## abstraction Zn(CH$_3$)$_2$(g) + CH$_3$(g) → Zn(CH$_2$)(CH$_3$)(g) + CH$_4$(g)
transition-state theory with Eckart tunneling on r2SCAN-D4//ωB97X-D3(BJ) results
base-10 logarithm of the limiting high-pressure rate constant k$_∞$ in cm³ molecule⁻¹ s⁻¹ at 100 °C: -16.7
base-10 logarithm of the limiting high-pressure rate constant k$_∞$ in cm³ molecule⁻¹ s⁻¹ at 200 °C: -15.9
base-10 logarithm of the limiting high-pressure rate constant k$_∞$ in cm³ molecule⁻¹ s⁻¹ at 300 °C: -15.3
base-10 logarithm of the limiting high-pressure rate constant k$_∞$ in cm³ molecule⁻¹ s⁻¹ at 400 °C: -14.8

## TaI$_5$ + HCl → TaClI$_4$ + HI (gas-phase protonolysis)
transition-state theory with Eckart tunneling on r2SCAN-D4//ωB97X-D3(BJ) results
remark: the same calculation in ωB97M-V missed its lab check on rates
base-10 logarithm of the limiting high-pressure rate constant k$_∞$ in cm³ molecule⁻¹ s⁻¹ at 100 °C: -14.4
base-10 logarithm of the limiting high-pressure rate constant k$_∞$ in cm³ molecule⁻¹ s⁻¹ at 200 °C: -14.2
base-10 logarithm of the limiting high-pressure rate constant k$_∞$ in cm³ molecule⁻¹ s⁻¹ at 300 °C: -13.9
base-10 logarithm of the limiting high-pressure rate constant k$_∞$ in cm³ molecule⁻¹ s⁻¹ at 400 °C: -13.8

## gas-phase reaction SiCl3(CH2CH2CH3) + B(OH)(OSiH3)2 → SiCl2(CH2CH2CH3)(OB(OSiH3)2) + HCl, second reactant: a molecular model of boron's hydroxyl; surface modeled: silica
transition-state theory with Eckart tunneling on PW6B95-D3(BJ)//ωB97X-D3(BJ) results
remark: not checked against measurements; part of the path wasn't followed, so the barrier may be higher
base-10 logarithm of the limiting high-pressure rate constant k$_∞$ in cm³ molecule⁻¹ s⁻¹ at 100 °C: -29.2
base-10 logarithm of the limiting high-pressure rate constant k$_∞$ in cm³ molecule⁻¹ s⁻¹ at 200 °C: -26.5
base-10 logarithm of the limiting high-pressure rate constant k$_∞$ in cm³ molecule⁻¹ s⁻¹ at 300 °C: -24.7
base-10 logarithm of the limiting high-pressure rate constant k$_∞$ in cm³ molecule⁻¹ s⁻¹ at 400 °C: -23.5

## metathesis reaction VOCl$_3$ + BH$_3$ → VH(O)Cl$_2$ + BH$_2$Cl in the gas phase
transition-state theory with Eckart tunneling on r2SCAN-D4//ωB97X-D3(BJ) results
remark: not checked against measurements; overstated, as the saddle lies below the reactants
base-10 logarithm of the limiting high-pressure rate constant k$_∞$ in cm³ molecule⁻¹ s⁻¹ at 100 °C: -14.6
base-10 logarithm of the limiting high-pressure rate constant k$_∞$ in cm³ molecule⁻¹ s⁻¹ at 200 °C: -13.1
base-10 logarithm of the limiting high-pressure rate constant k$_∞$ in cm³ molecule⁻¹ s⁻¹ at 300 °C: -12.4
base-10 logarithm of the limiting high-pressure rate constant k$_∞$ in cm³ molecule⁻¹ s⁻¹ at 400 °C: -12.2

## abstraction reaction ZrF$_4$ + H → ZrF$_3$ + HF in the gas phase
transition-state theory with Eckart tunneling on PBE0-D3(BJ)//ωB97X-D3(BJ) results
remark: not checked against measurements
base-10 logarithm of the limiting high-pressure rate constant k$_∞$ in cm³ molecule⁻¹ s⁻¹ at 100 °C: -22.1
base-10 logarithm of the limiting high-pressure rate constant k$_∞$ in cm³ molecule⁻¹ s⁻¹ at 200 °C: -19.5
base-10 logarithm of the limiting high-pressure rate constant k$_∞$ in cm³ molecule⁻¹ s⁻¹ at 300 °C: -17.8
base-10 logarithm of the limiting high-pressure rate constant k$_∞$ in cm³ molecule⁻¹ s⁻¹ at 400 °C: -16.6

## the gas-phase ligand exchange CrO2Cl2 + Si2H6 → CrH(O)2Cl + SiH3SiH2Cl
transition-state theory with Eckart tunneling on ωB97M-V//ωB97X-D3(BJ) results
remark: not checked against measurements
base-10 logarithm of the limiting high-pressure rate constant k$_∞$ in cm³ molecule⁻¹ s⁻¹ at 100 °C: -28.1
base-10 logarithm of the limiting high-pressure rate constant k$_∞$ in cm³ molecule⁻¹ s⁻¹ at 200 °C: -25.2
base-10 logarithm of the limiting high-pressure rate constant k$_∞$ in cm³ molecule⁻¹ s⁻¹ at 300 °C: -23.2
base-10 logarithm of the limiting high-pressure rate constant k$_∞$ in cm³ molecule⁻¹ s⁻¹ at 400 °C: -21.9

## abstraction reaction GeCl$_4$ + H → GeCl$_3$ + HCl in the gas phase
transition-state theory with Eckart tunneling on CCSD(T)//ωB97X-D3(BJ) results
remark: this method's rates of abstraction were about tenfold off measurements; its basis overbinds saddles with such heavy atoms, so the barrier is probably too low
base-10 logarithm of the limiting high-pressure rate constant k$_∞$ in cm³ molecule⁻¹ s⁻¹ at 100 °C: -16.7
base-10 logarithm of the limiting high-pressure rate constant k$_∞$ in cm³ molecule⁻¹ s⁻¹ at 200 °C: -15.3
base-10 logarithm of the limiting high-pressure rate constant k$_∞$ in cm³ molecule⁻¹ s⁻¹ at 300 °C: -14.3
base-10 logarithm of the limiting high-pressure rate constant k$_∞$ in cm³ molecule⁻¹ s⁻¹ at 400 °C: -13.6

## gas-phase oxidative-addition pathway from MoCl$_4$ + NH$_3$ to MoH(NH$_2$)Cl$_4$
transition-state theory with Eckart tunneling on ωB97M-V//ωB97X-D3(BJ) results
remark: this method missed its lab check on rates; needs a change of spin, so may be far slower; may be far slower at low pressure
log₁₀ k$_∞$ at 100 °C (singlet PES, k$_∞$ in cm³ molec⁻¹ s⁻¹): -39.1
log₁₀ k$_∞$ at 200 °C (singlet PES, k$_∞$ in cm³ molec⁻¹ s⁻¹): -33.8
log₁₀ k$_∞$ at 300 °C (singlet PES, k$_∞$ in cm³ molec⁻¹ s⁻¹): -30.2
log₁₀ k$_∞$ at 400 °C (singlet PES, k$_∞$ in cm³ molec⁻¹ s⁻¹): -27.7

## bimolecular oxidative-addition reaction between RuCl2(CO)2(g) and NH3(g) producing RuH(NH2)Cl2(CO)2(g)
transition-state theory with Eckart tunneling on r2SCAN-D4//ωB97X-D3(BJ) results
remark: the same calculation in ωB97M-V missed its lab check on rates; may be far slower at low pressure; the pair may be trapped as a complex
base-10 logarithm of the limiting high-pressure rate constant k$_∞$ in cm³ molecule⁻¹ s⁻¹ at 100 °C: -23.7
base-10 logarithm of the limiting high-pressure rate constant k$_∞$ in cm³ molecule⁻¹ s⁻¹ at 200 °C: -21.5
base-10 logarithm of the limiting high-pressure rate constant k$_∞$ in cm³ molecule⁻¹ s⁻¹ at 300 °C: -20.1
base-10 logarithm of the limiting high-pressure rate constant k$_∞$ in cm³ molecule⁻¹ s⁻¹ at 400 °C: -19.0

## gas-phase reaction CH3CH2SH + SiF(OSiH3)3 → HF + Si(OSiH3)3(SCH2CH3), second reactant: a molecular model of a fluoride; surface modeled: silica
transition-state theory with Eckart tunneling on PW6B95-D3(BJ)//ωB97X-D3(BJ) results
remark: not checked against measurements
base-10 logarithm of the limiting high-pressure rate constant k$_∞$ in cm³ molecule⁻¹ s⁻¹ at 100 °C: -38.1
base-10 logarithm of the limiting high-pressure rate constant k$_∞$ in cm³ molecule⁻¹ s⁻¹ at 200 °C: -33.5
base-10 logarithm of the limiting high-pressure rate constant k$_∞$ in cm³ molecule⁻¹ s⁻¹ at 300 °C: -30.5
base-10 logarithm of the limiting high-pressure rate constant k$_∞$ in cm³ molecule⁻¹ s⁻¹ at 400 °C: -28.3

## the gas-phase protolysis Si(CH3)4 + HCOOH → Si(CH3)3(OCHO) + CH4
transition-state theory with Eckart tunneling on r2SCAN-D4//ωB97X-D3(BJ) results
remark: the same calculation in ωB97M-V missed its lab check on rates
base-10 logarithm of the limiting high-pressure rate constant k$_∞$ in cm³ molecule⁻¹ s⁻¹ at 100 °C: -35.6
base-10 logarithm of the limiting high-pressure rate constant k$_∞$ in cm³ molecule⁻¹ s⁻¹ at 200 °C: -31.2
base-10 logarithm of the limiting high-pressure rate constant k$_∞$ in cm³ molecule⁻¹ s⁻¹ at 300 °C: -28.2
base-10 logarithm of the limiting high-pressure rate constant k$_∞$ in cm³ molecule⁻¹ s⁻¹ at 400 °C: -26.1

## gas-phase reaction WCl5 + HOSiH2OSiH2OH → W(OSiH2OSiH2OH)Cl4 + HCl, path: proton relay through the neighboring OH; second reactant: a molecular model of a pair of neighbouring silanols; surface modeled: silica
transition-state theory with Eckart tunneling on PBE0-D3(BJ)//ωB97X-D3(BJ) results
remark: not checked against measurements; the direct proton transfer may be lower; overstated, as the saddle lies below the reactants; strong spin-orbit coupling is left out
base-10 logarithm of the limiting high-pressure rate constant k$_∞$ in cm³ molecule⁻¹ s⁻¹ at 100 °C: -11.8
base-10 logarithm of the limiting high-pressure rate constant k$_∞$ in cm³ molecule⁻¹ s⁻¹ at 200 °C: -12.9
base-10 logarithm of the limiting high-pressure rate constant k$_∞$ in cm³ molecule⁻¹ s⁻¹ at 300 °C: -13.5
base-10 logarithm of the limiting high-pressure rate constant k$_∞$ in cm³ molecule⁻¹ s⁻¹ at 400 °C: -13.9

## GeH$_4$ + N$_2$H$_4$ → GeH$_3$NHNH$_2$ + H$_2$ (gas-phase protonolysis)
transition-state theory with Eckart tunneling on CCSD(T)//ωB97X-D3(BJ) results
remark: the same calculation in ωB97M-V missed its lab check on rates; its basis overbinds saddles with such heavy atoms, so the barrier is probably too low
base-10 logarithm of the limiting high-pressure rate constant k$_∞$ in cm³ molecule⁻¹ s⁻¹ at 100 °C: -40.5
base-10 logarithm of the limiting high-pressure rate constant k$_∞$ in cm³ molecule⁻¹ s⁻¹ at 200 °C: -34.7
base-10 logarithm of the limiting high-pressure rate constant k$_∞$ in cm³ molecule⁻¹ s⁻¹ at 300 °C: -30.8
base-10 logarithm of the limiting high-pressure rate constant k$_∞$ in cm³ molecule⁻¹ s⁻¹ at 400 °C: -28.0

## the gas-phase protolysis NbI5 + HCl → NbClI4 + HI
transition-state theory with Eckart tunneling on PBE0-D3(BJ)//ωB97X-D3(BJ) results
remark: the same calculation in ωB97M-V missed its lab check on rates
base-10 logarithm of the limiting high-pressure rate constant k$_∞$ in cm³ molecule⁻¹ s⁻¹ at 100 °C: -15.3
base-10 logarithm of the limiting high-pressure rate constant k$_∞$ in cm³ molecule⁻¹ s⁻¹ at 200 °C: -14.9
base-10 logarithm of the limiting high-pressure rate constant k$_∞$ in cm³ molecule⁻¹ s⁻¹ at 300 °C: -14.6
base-10 logarithm of the limiting high-pressure rate constant k$_∞$ in cm³ molecule⁻¹ s⁻¹ at 400 °C: -14.3

## the gas-phase reaction MoCl5 + cyclo[OSiH2OSiH2] → Mo(OSiH2OSiH2Cl)Cl4, second reactant: a molecular model of a siloxane ring of two Si; surface modeled: silica
transition-state theory with Eckart tunneling on r2SCAN-D4//ωB97X-D3(BJ) results
remark: not checked against measurements; overstated, as the saddle lies below the reactants
base-10 logarithm of the limiting high-pressure rate constant k$_∞$ in cm³ molecule⁻¹ s⁻¹ at 100 °C: -10.3
base-10 logarithm of the limiting high-pressure rate constant k$_∞$ in cm³ molecule⁻¹ s⁻¹ at 200 °C: -11.2
base-10 logarithm of the limiting high-pressure rate constant k$_∞$ in cm³ molecule⁻¹ s⁻¹ at 300 °C: -11.9
base-10 logarithm of the limiting high-pressure rate constant k$_∞$ in cm³ molecule⁻¹ s⁻¹ at 400 °C: -12.3

## metathesis reaction TiBr$_4$ + Al(CH$_3$)$_3$ → Ti(CH$_3$)Br$_3$ + Al(CH$_3$)$_2$Br in the gas phase
transition-state theory with Eckart tunneling on PW6B95-D3(BJ)//ωB97X-D3(BJ) results
remark: not checked against measurements; overstated, as the saddle lies below the reactants
base-10 logarithm of the limiting high-pressure rate constant k$_∞$ in cm³ molecule⁻¹ s⁻¹ at 100 °C: -13.6
base-10 logarithm of the limiting high-pressure rate constant k$_∞$ in cm³ molecule⁻¹ s⁻¹ at 200 °C: -13.8
base-10 logarithm of the limiting high-pressure rate constant k$_∞$ in cm³ molecule⁻¹ s⁻¹ at 300 °C: -13.9
base-10 logarithm of the limiting high-pressure rate constant k$_∞$ in cm³ molecule⁻¹ s⁻¹ at 400 °C: -14.0

## the gas-phase abstraction ScCl3 + SiH3 → ScCl2 + SiH3Cl
transition-state theory with Eckart tunneling on ωB97M-V//ωB97X-D3(BJ) results
remark: not checked against measurements; in ωB97M-V at 300 °C it's limited by the products' separation, so only an upper bound; overstated, as the saddle lies below the reactants
base-10 logarithm of the limiting high-pressure rate constant k$_∞$ in cm³ molecule⁻¹ s⁻¹ at 100 °C: -13.4
base-10 logarithm of the limiting high-pressure rate constant k$_∞$ in cm³ molecule⁻¹ s⁻¹ at 200 °C: -12.6
base-10 logarithm of the limiting high-pressure rate constant k$_∞$ in cm³ molecule⁻¹ s⁻¹ at 300 °C: -12.2
base-10 logarithm of the limiting high-pressure rate constant k$_∞$ in cm³ molecule⁻¹ s⁻¹ at 400 °C: -12.0

## the gas-phase protolysis CoCp2 + HCOOH → Co(HCOO)Cp + CpH
transition-state theory with Eckart tunneling on ωB97M-V//ωB97X-D3(BJ) results
remark: this method missed its lab check on rates; part of the path wasn't followed, so the barrier may be higher; needs a change of spin, so may be far slower
lg(k/cm³ molecule⁻¹ s⁻¹) for reaction on the quartet spin surface at 100 °C and p → ∞: -20.2
lg(k/cm³ molecule⁻¹ s⁻¹) for reaction on the quartet spin surface at 200 °C and p → ∞: -18.7
lg(k/cm³ molecule⁻¹ s⁻¹) for reaction on the quartet spin surface at 300 °C and p → ∞: -17.7
lg(k/cm³ molecule⁻¹ s⁻¹) for reaction on the quartet spin surface at 400 °C and p → ∞: -17.0

## bimolecular oxidative-addition reaction between RhCl(PF3)2(g) and NH3(g) producing RhH(NH2)Cl(PF3)2(g)
transition-state theory with Eckart tunneling on PW6B95-D3(BJ)//ωB97X-D3(BJ) results
remark: the same calculation in ωB97M-V missed its lab check on rates; may be far slower at low pressure; the pair may be trapped as a complex
base-10 logarithm of the limiting high-pressure rate constant k$_∞$ in cm³ molecule⁻¹ s⁻¹ at 100 °C: -22.2
base-10 logarithm of the limiting high-pressure rate constant k$_∞$ in cm³ molecule⁻¹ s⁻¹ at 200 °C: -20.4
base-10 logarithm of the limiting high-pressure rate constant k$_∞$ in cm³ molecule⁻¹ s⁻¹ at 300 °C: -19.2
base-10 logarithm of the limiting high-pressure rate constant k$_∞$ in cm³ molecule⁻¹ s⁻¹ at 400 °C: -18.3

## conversion of gaseous Ta((CH$_3$)$_3$CN)(N(CH$_3$)$_2$)3 and NH$_3$ into gaseous Ta((CH$_3$)$_3$CNH)(N(CH$_3$)$_2$)3(NH$_2$) via addition
transition-state theory with Eckart tunneling on PW6B95-D3(BJ)//ωB97X-D3(BJ) results
remark: not checked against measurements; may be far slower at low pressure
base-10 logarithm of the limiting high-pressure rate constant k$_∞$ in cm³ molecule⁻¹ s⁻¹ at 100 °C: -21.9
base-10 logarithm of the limiting high-pressure rate constant k$_∞$ in cm³ molecule⁻¹ s⁻¹ at 200 °C: -20.3
base-10 logarithm of the limiting high-pressure rate constant k$_∞$ in cm³ molecule⁻¹ s⁻¹ at 300 °C: -19.1
base-10 logarithm of the limiting high-pressure rate constant k$_∞$ in cm³ molecule⁻¹ s⁻¹ at 400 °C: -18.2

## gas-phase oxidative addition CoCp(CO) + H2O → CoHCp(OH)(CO)
transition-state theory with Eckart tunneling on PW6B95-D3(BJ)//ωB97X-D3(BJ) results
remark: the same calculation in ωB97M-V missed its lab check on rates; needs a change of spin, so may be far slower; may be far slower at low pressure
log₁₀ k$_∞$ at 100 °C (singlet PES, k$_∞$ in cm³ molec⁻¹ s⁻¹): -30.6
log₁₀ k$_∞$ at 200 °C (singlet PES, k$_∞$ in cm³ molec⁻¹ s⁻¹): -27.2
log₁₀ k$_∞$ at 300 °C (singlet PES, k$_∞$ in cm³ molec⁻¹ s⁻¹): -24.9
log₁₀ k$_∞$ at 400 °C (singlet PES, k$_∞$ in cm³ molec⁻¹ s⁻¹): -23.3

## metathesis reaction BBr$_3$ + AlH$_3$ → BHBr$_2$ + AlH$_2$Br in the gas phase
transition-state theory with Eckart tunneling on ωB97M-V//ωB97X-D3(BJ) results
remark: not checked against measurements; in ωB97M-V at 300 °C it's limited by collisions, so only an upper bound; overstated, as the saddle lies below the reactants
base-10 logarithm of the limiting high-pressure rate constant k$_∞$ in cm³ molecule⁻¹ s⁻¹ at 100 °C: -9.4
base-10 logarithm of the limiting high-pressure rate constant k$_∞$ in cm³ molecule⁻¹ s⁻¹ at 200 °C: -9.3
base-10 logarithm of the limiting high-pressure rate constant k$_∞$ in cm³ molecule⁻¹ s⁻¹ at 300 °C: -9.3
base-10 logarithm of the limiting high-pressure rate constant k$_∞$ in cm³ molecule⁻¹ s⁻¹ at 400 °C: -9.2

## the gas-phase protolysis NbF5 + H2O2 → Nb(OOH)F4 + HF
transition-state theory with Eckart tunneling on PBE0-D3(BJ)//ωB97X-D3(BJ) results
remark: the same calculation in ωB97M-V missed its lab check on rates
base-10 logarithm of the limiting high-pressure rate constant k$_∞$ in cm³ molecule⁻¹ s⁻¹ at 100 °C: -17.2
base-10 logarithm of the limiting high-pressure rate constant k$_∞$ in cm³ molecule⁻¹ s⁻¹ at 200 °C: -16.5
base-10 logarithm of the limiting high-pressure rate constant k$_∞$ in cm³ molecule⁻¹ s⁻¹ at 300 °C: -15.9
base-10 logarithm of the limiting high-pressure rate constant k$_∞$ in cm³ molecule⁻¹ s⁻¹ at 400 °C: -15.5

## metathesis reaction BBr$_3$ + SiH$_3$N(CH$_3$)$_2$ → BBr$_2$N(CH$_3$)$_2$ + SiH$_3$Br in the gas phase
transition-state theory with Eckart tunneling on PW6B95-D3(BJ)//ωB97X-D3(BJ) results
remark: not checked against measurements; overstated, as the saddle lies below the reactants
base-10 logarithm of the limiting high-pressure rate constant k$_∞$ in cm³ molecule⁻¹ s⁻¹ at 100 °C: -11.6
base-10 logarithm of the limiting high-pressure rate constant k$_∞$ in cm³ molecule⁻¹ s⁻¹ at 200 °C: -12.5
base-10 logarithm of the limiting high-pressure rate constant k$_∞$ in cm³ molecule⁻¹ s⁻¹ at 300 °C: -13.1
base-10 logarithm of the limiting high-pressure rate constant k$_∞$ in cm³ molecule⁻¹ s⁻¹ at 400 °C: -13.4

## gas-phase silylation Si(CH3)3(N(CH3)2) + SiH4 → CH3N(CH3)Si(CH3)2SiH3 + CH4
transition-state theory with Eckart tunneling on ωB97M-V//ωB97X-D3(BJ) results
remark: not checked against measurements
base-10 logarithm of the limiting high-pressure rate constant k$_∞$ in cm³ molecule⁻¹ s⁻¹ at 100 °C: -56.9
base-10 logarithm of the limiting high-pressure rate constant k$_∞$ in cm³ molecule⁻¹ s⁻¹ at 200 °C: -47.8
base-10 logarithm of the limiting high-pressure rate constant k$_∞$ in cm³ molecule⁻¹ s⁻¹ at 300 °C: -41.8
base-10 logarithm of the limiting high-pressure rate constant k$_∞$ in cm³ molecule⁻¹ s⁻¹ at 400 °C: -37.6

## gas-phase ligand exchange BCl3 + Al(N(CH3)2)3 → BCl2N(CH3)2 + Al(N(CH3)2)2Cl
transition-state theory with Eckart tunneling on ωB97M-V//ωB97X-D3(BJ) results
remark: not checked against measurements; in ωB97M-V at 300 °C it's limited by collisions, so only an upper bound; overstated, as the saddle lies below the reactants; the pair may be trapped as a complex
base-10 logarithm of the limiting high-pressure rate constant k$_∞$ in cm³ molecule⁻¹ s⁻¹ at 100 °C: -9.6
base-10 logarithm of the limiting high-pressure rate constant k$_∞$ in cm³ molecule⁻¹ s⁻¹ at 200 °C: -9.5
base-10 logarithm of the limiting high-pressure rate constant k$_∞$ in cm³ molecule⁻¹ s⁻¹ at 300 °C: -9.5
base-10 logarithm of the limiting high-pressure rate constant k$_∞$ in cm³ molecule⁻¹ s⁻¹ at 400 °C: -9.4

## gas-phase ligand exchange Ir(acac)(CO)2 + Si2H6 → IrH(CO)2 + CH3C(O)CHC(CH3)OSiH2SiH3, acac: acetylacetonate
transition-state theory with Eckart tunneling on PBE0-D3(BJ)//ωB97X-D3(BJ) results
remark: not checked against measurements
base-10 logarithm of the limiting high-pressure rate constant k$_∞$ in cm³ molecule⁻¹ s⁻¹ at 100 °C: -29.0
base-10 logarithm of the limiting high-pressure rate constant k$_∞$ in cm³ molecule⁻¹ s⁻¹ at 200 °C: -25.3
base-10 logarithm of the limiting high-pressure rate constant k$_∞$ in cm³ molecule⁻¹ s⁻¹ at 300 °C: -23.4
base-10 logarithm of the limiting high-pressure rate constant k$_∞$ in cm³ molecule⁻¹ s⁻¹ at 400 °C: -22.1

## gas-phase reaction MoF6 + SiH(NH2)3 → MoHF5 + SiF(NH2)3, second reactant: a molecular model of a hydride on nitride; surface modeled: silicon nitride
transition-state theory with Eckart tunneling on PW6B95-D3(BJ)//ωB97X-D3(BJ) results
remark: not checked against measurements
base-10 logarithm of the limiting high-pressure rate constant k$_∞$ in cm³ molecule⁻¹ s⁻¹ at 100 °C: -17.5
base-10 logarithm of the limiting high-pressure rate constant k$_∞$ in cm³ molecule⁻¹ s⁻¹ at 200 °C: -17.0
base-10 logarithm of the limiting high-pressure rate constant k$_∞$ in cm³ molecule⁻¹ s⁻¹ at 300 °C: -16.5
base-10 logarithm of the limiting high-pressure rate constant k$_∞$ in cm³ molecule⁻¹ s⁻¹ at 400 °C: -16.2

## reaction of TaBr$_5$ with SiHCl$_3$ to form Ta(SiCl$_3$)Br$_4$ and HBr in the gas phase
transition-state theory with Eckart tunneling on r2SCAN-D4//ωB97X-D3(BJ) results
remark: not checked against measurements
base-10 logarithm of the limiting high-pressure rate constant k$_∞$ in cm³ molecule⁻¹ s⁻¹ at 100 °C: -34.7
base-10 logarithm of the limiting high-pressure rate constant k$_∞$ in cm³ molecule⁻¹ s⁻¹ at 200 °C: -30.7
base-10 logarithm of the limiting high-pressure rate constant k$_∞$ in cm³ molecule⁻¹ s⁻¹ at 300 °C: -28.0
base-10 logarithm of the limiting high-pressure rate constant k$_∞$ in cm³ molecule⁻¹ s⁻¹ at 400 °C: -26.2

## metathesis reaction TaF$_5$ + SiH$_2$Cl$_2$ → TaHF$_4$ + SiHCl$_2$F in the gas phase
transition-state theory with Eckart tunneling on PW6B95-D3(BJ)//ωB97X-D3(BJ) results
remark: not checked against measurements
base-10 logarithm of the limiting high-pressure rate constant k$_∞$ in cm³ molecule⁻¹ s⁻¹ at 100 °C: -23.2
base-10 logarithm of the limiting high-pressure rate constant k$_∞$ in cm³ molecule⁻¹ s⁻¹ at 200 °C: -21.4
base-10 logarithm of the limiting high-pressure rate constant k$_∞$ in cm³ molecule⁻¹ s⁻¹ at 300 °C: -20.3
base-10 logarithm of the limiting high-pressure rate constant k$_∞$ in cm³ molecule⁻¹ s⁻¹ at 400 °C: -19.4

## the gas-phase ligand exchange SiF4 + SiH3N(CH3)2 → SiF3N(CH3)2 + SiH3F
transition-state theory with Eckart tunneling on PBE0-D3(BJ)//ωB97X-D3(BJ) results
remark: not checked against measurements
base-10 logarithm of the limiting high-pressure rate constant k$_∞$ in cm³ molecule⁻¹ s⁻¹ at 100 °C: -21.2
base-10 logarithm of the limiting high-pressure rate constant k$_∞$ in cm³ molecule⁻¹ s⁻¹ at 200 °C: -20.0
base-10 logarithm of the limiting high-pressure rate constant k$_∞$ in cm³ molecule⁻¹ s⁻¹ at 300 °C: -19.1
base-10 logarithm of the limiting high-pressure rate constant k$_∞$ in cm³ molecule⁻¹ s⁻¹ at 400 °C: -18.5

## gas-phase addition reaction of VOCl$_3$ with NH$_3$ giving V(NH$_2$)(OH)Cl$_3$
transition-state theory with Eckart tunneling on PW6B95-D3(BJ)//ωB97X-D3(BJ) results
remark: not checked against measurements; may be far slower at low pressure
base-10 logarithm of the limiting high-pressure rate constant k$_∞$ in cm³ molecule⁻¹ s⁻¹ at 100 °C: -36.8
base-10 logarithm of the limiting high-pressure rate constant k$_∞$ in cm³ molecule⁻¹ s⁻¹ at 200 °C: -32.0
base-10 logarithm of the limiting high-pressure rate constant k$_∞$ in cm³ molecule⁻¹ s⁻¹ at 300 °C: -28.7
base-10 logarithm of the limiting high-pressure rate constant k$_∞$ in cm³ molecule⁻¹ s⁻¹ at 400 °C: -26.4